DFT results

1. wurtzite GaN with Y on 8.33% of the cation sites, (0001) film at -3% biaxial strain, one quasi-random Ga44Y4N48 cell: r²SCAN+rVV10 (remark: not checked against measurements) longitudinal sound speed along c at open circuit 7.95 km/s
2. wurtzite-type AlN with scandium substituted on 16.7% of the cation sites, (0001) growth plane, +3% biaxial strain, disorder represented by a single quasi-random Al40Sc8N48 supercell: GGA-PBEsol (remark: not checked against measurements) longitudinal sound speed along c at open circuit 8.89 km/s
3. (Zn, Si)-codoped w-AlN with Zn on 8.33% and Si on 8.33% of cation sites, zero external stress, random alloy modelled by one Al40Zn4Si4N48 SQS: GGA-PBEsol longitudinal sound speed along c at open circuit 10.34 km/s
4. AlN (wurtzite, overall cation-site occupancy: Mg 25%, Hf 25%, dopants only in every other basal plane), no applied stress or strain, modeled with an Al24Mg12Hf12N48 cell: HSE06 hybrid DFT longitudinal sound speed along c at open circuit 6.60 km/s
5. (Zn, W)-codoped w-GaN with Zn on 12.5% and W on 4.17% of cation sites, zero external stress, random alloy modelled by one Ga40Zn6W2N48 SQS: DFT-LDA (remark: not checked against measurements) longitudinal sound speed along c at open circuit 7.44 km/s
6. wurtzite BeO with Mg on 8.33% of the cation sites, stress-free, one quasi-random Be44Mg4O48 cell: GGA-PBEsol (remark: not checked against measurements) longitudinal sound speed along c at open circuit 11.54 km/s
7. wurtzite-type ZnO with calcium substituted on 25% of the cation sites, zero external stress, random alloy modelled by one Zn36Ca12O48 SQS: r2SCAN meta-GGA (remark: not checked against measurements) longitudinal sound speed along c at open circuit 5.93 km/s
8. wurtzite-type ZnO with magnesium substituted on 8.33% of the cation sites, zero external stress, random alloy modelled by one Zn44Mg4O48 SQS: HSE06 hybrid DFT (remark: not checked against measurements) longitudinal sound speed along c at open circuit 6.55 km/s